{"compound": "gas-phase dissociative ionization e⁻ + Te(OH)(OEt) → Te(OH)⁺ + OEt + 2 e⁻", "method": "B2GP-PLYP-D3(BJ)//ωB97X-D3(BJ)", "remark": "not checked against measurements; a structure keeps a stray imaginary mode", "thermochemical reaction threshold ΔE(0 K) [eV]": 10.91}
{"compound": "reaction C2F3(g) + e⁻ → CF2C⁺(g) + F(g) + 2e⁻", "system": "parent molecule: trifluorovinyl radical", "method": "PBE0-D3(BJ)//ωB97X-D3(BJ)", "remark": "not checked against measurements", "thermochemical reaction threshold ΔE(0 K) [eV]": 15.43}
{"compound": "gas-phase dissociative ionization e⁻ + Rh(PMe3) → Rh⁺ + PMe3 + 2 e⁻", "method": "ωB97M-V//ωB97X-D3(BJ)", "remark": "not checked against measurements; unsure, as CCSD(T) disagrees; an atom's spin-orbit lowering may be too small", "thermochemical reaction threshold ΔE(0 K) [eV]": 9.33}
{"compound": "gas-phase dissociative electron attachment e⁻ + MgCp(SMe) → MgCp + SMe⁻", "method": "B2GP-PLYP-D3(BJ)//ωB97X-D3(BJ)", "remark": "not checked against measurements", "thermochemical reaction threshold ΔE(0 K) [eV]": 1.50}
{"compound": "reaction MoBr3(g) + e⁻ → MoBr2⁺(g) + Br(g) + 2e⁻", "method": "B2GP-PLYP-D3(BJ)//ωB97X-D3(BJ)", "remark": "not checked against measurements", "thermochemical reaction threshold ΔE(0 K) [eV]": 11.74}
{"compound": "the gas-phase dissociative electron attachment e⁻ + GaPhCl2 → GaPhCl + Cl⁻", "method": "PBE0-D3(BJ)//ωB97X-D3(BJ)", "remark": "not checked against measurements", "thermochemical reaction threshold ΔE(0 K) [eV]": 0.84}
{"compound": "I⁻ + WOI⁺ ion-pair channel of gas-phase WOI2 under electron impact", "method": "PBE0-D3(BJ)//ωB97X-D3(BJ)", "remark": "not checked against measurements", "thermochemical reaction threshold ΔE(0 K) [eV]": 8.60}
{"compound": "reaction YBr3(g) + e⁻ → YBr2⁺(g) + Br(g) + 2e⁻", "method": "r²SCAN-D4//ωB97X-D3(BJ)", "remark": "not checked against measurements", "thermochemical reaction threshold ΔE(0 K) [eV]": 11.18}
{"compound": "F atom elimination from GaF2I upon gas-phase electron capture to leave the GaFI⁻ anion", "method": "ωB97M-V//ωB97X-D3(BJ)", "remark": "not checked against measurements", "thermochemical reaction threshold ΔE(0 K) [eV]": 1.92}
{"compound": "the gas-phase dissociative electron attachment e⁻ + Sn(iPr) → Sn + iPr⁻", "method": "r²SCAN-D4//ωB97X-D3(BJ)", "remark": "not checked against measurements; an atom's spin-orbit lowering may be too small", "thermochemical reaction threshold ΔE(0 K) [eV]": 2.10}
{"compound": "gas-phase dissociative ionization e⁻ + HfCl2(NEt2) → HfCl(NEt2) + Cl⁺ + 2 e⁻", "method": "PBE0-D3(BJ)//ωB97X-D3(BJ)", "remark": "not checked against measurements; the spin-orbit correction may lower a closed shell slightly too much", "thermochemical reaction threshold ΔE(0 K) [eV]": 18.24}
{"compound": "gas-phase ion-pair formation e⁻ + SiF(NHMe) → Si(NHMe)⁺ + F⁻ + e⁻", "method": "CCSD(T)//ωB97X-D3(BJ)", "remark": "not checked against measurements", "thermochemical reaction threshold ΔE(0 K) [eV]": 9.60}